Compound & Functional & F-C distance in the transition state (breaking bond) [Å] & Magnitude of the transition state's imaginary frequency (rigid slab) [cm-1] & Net Bader charge on the adsorbate in the transition state [e] & Zero-point correction to the forward barrier [eV] \\
\hline
F-transfer step from adsorbed CF2 to the Rh(111) surface, CF2* → CF* + F* & rev-vdW-DF2 & 1.85 & 323 & -0.56 & -0.04 \\